Compound	Symmetry	Theory	Remark	ΔEf [eV atom⁻¹]
Ga5Al3AsSb7	Pmm2	DFT (r2SCAN)	-	-0.3
trigonal TlGeBiI6	#149	MS0	doubtful: it includes the strain energy of another functional's geometry	-0.5